Calculated properties

Q: What does r²SCAN+rVV10 with HSE06 band edges give for Pnma SrCaSi(001) on F-43m InP(111)B?
A: The VBO (SrCaSi relative to InP) is 0.756 eV and the CBO (SrCaSi relative to InP) is 0.215 eV.

Q: What does r2SCAN meta-GGA give for Mo3Ge on top of Si(110)?
A: The specific interfacial energy is 1.11 J/m².

Q: What does r²SCAN+rVV10 with HSE06 band edges give for the rhombohedral ZnGeO3(0001)/trigonal CaZn2As2(0001) heterojunction?
A: The VBO (ZnGeO3 relative to CaZn2As2) is -3.13 eV and the CBO (ZnGeO3 relative to CaZn2As2) is 0.115 eV.

Q: What does r2SCAN meta-GGA give for Hf3Pd2In3 intermetallic (P-62m) (remark: the crystal is unstable)?
A: The −ΔE for reaction with Mg(s) is 0.54 eV per Mg atom.

Task: estimate the r2SCAN meta-GGA result for Li2CaZn4 intermetallic (I4/mmm).
Answer: compression modulus 47 GPa

Q: What does r²SCAN+rVV10 with HSE06 band edges give for the 2D heterostructure HgI2/HfNCl?
A: The CBO (HgI2 relative to HfNCl) is 0.188 eV.

Task: estimate the r²SCAN+rVV10 with HSE06 band edges result for the 2D heterostructure PdSe2/PtS2 (remark: this method failed a lab check: barrier for holes).
Answer: VBO (PtS2 relative to PdSe2) -0.820 eV

Q: What does r²SCAN+rVV10 give for the 2D heterostructure MoSi2N4/Mo0.5W0.5S2?
A: The interlayer binding energy per unit area is 20.2 meV/Å^2, the d_int is 3.35 Å and the potential step due to the interface dipole is -0.0815 eV.

Task: estimate the r²SCAN+rVV10 with HSE06 band edges result for monolayer WS2 on ZrN(100) (remark: this method failed a lab check: a barrier's change between two contacts, against spectra).
Answer: barrier height Φ_Bn 0.214 eV and barrier height Φ_Bp 1.85 eV

Q: What does r²SCAN+rVV10 give for Fm-3m Cu(111) on P63mc CdSe(0001)A, fit 2?
A: The shortest interfacial contact distance is 2.68 Å and the interface dipole potential step ΔV is 0.610 eV.

Q: What does r²SCAN+rVV10 with HSE06 band edges give for CaSnO3(001) (orthorhombic perovskite structure) covered by Sb(0001)?
A: The barrier height Φ_Bn is 0.819 eV.

Q: What does r²SCAN with HSE06 band edges give for Cr on In2AsP(110) (remark: this method failed a lab check: a barrier's change between two contacts on one III–V crystal; this method failed a lab check: a barrier's change between two nitrides or other such compounds on Si or Ge)?
A: The barrier height Φ_Bn is -0.153 eV and the barrier height Φ_Bp is 0.904 eV.